Calculated properties

DFT (r2SCAN) run on MgYAu2 (P4/mmm) finished: formation energy = -0.77 eV/atom
SOGGA11 run on Al5CuRh4 (P4/mmm, no. 123), (001) biaxial strain, ε = +1.2% finished: volume = 13.7 Å³/atom
DFT (PBEsol) run on Mn3Co (P4/nmm, no. 129) (remark: doubtful) finished: magnetic moment = 0.02 μB/atom
HSE12 run on ScMnSb2 (P-3m1, no. 164) finished: magnetic moment = 1.03 μB/atom
GFN1-xTB (tight binding) run on ordered Si0.5Ge0.5 (P-6m2, no. 187), (10-10) biaxial strain, ε = +0.75% finished: energy relative to the unstrained cell = 1.188 meV/atom, mean in-plane stress, positive in tension = 1.066 GPa
r2SCAN+D3(BJ) run on C16H15 (P-1, no. 2) (remark: doubtful) finished: electron effective mass = 1.92 m_e
SevenNet-0 (machine-learned potential) run on Ta2SnSe4 (Imm2), +2.4% biaxial strain in the (100) plane finished: energy relative to the unstrained cell = 6.157 meV/atom, mean in-plane stress, positive in tension = 1.579 GPa
PET-OMat-S (machine-learned potential) run on Sn4Ni5Cu3Zr4 (P-43m, no. 215) finished: lowest optical phonon at the zone centre (negative if imaginary) = 43.53 cm⁻¹
rVV10 run on C46H26Br6N8O12 (P-1, no. 2) (remark: doubtful) finished: electron effective mass = 7.16 m_e
DFT (PBEsol) run on Mo3Mg (Pm-3n) finished: bulk modulus = 203 GPa
DFT (PBEsol) run on WSrBa2O6 (C2/m, no. 12), (010) biaxial strain, ε = +0.75% finished: volume = 15.8 Å³/atom
PBEsol+DMFT run on NaAgMnTe2 (Cm), at 1.5 GPa finished: calculated band gap = 1.62 eV